formula	system	functional	remark	⁶⁷Zn NMR quadrupolar coupling parameter C_Q [MHz]
low-density amorphous InGaZnO<sub>4</sub> (5.53 g/cm³)	Zn atom (bonded to 4 O at 1.97 to 2.10 Å), sample 8, generated by quenching, no defect introduced	HSE06 on r2SCAN geometries	such values missed their lab check; a learned potential made the glass	19.0